Simulation summary

At the r2SCAN+rVV10 with HSE06 band edges level, a TiN(001)/corundum-type Al2O3(01−12) stack shows an n-type Schottky barrier height of 3.43 eV.
At the r2SCAN+rVV10 with HSE06 band edges level, GeTe(11-20) [R3m]/HfO2(110) [Fm-3m] shows a barrier height for holes going from GeTe to HfO2 of 4.39 eV and a barrier height for electrons going from HfO2 to GeTe of -0.34 eV.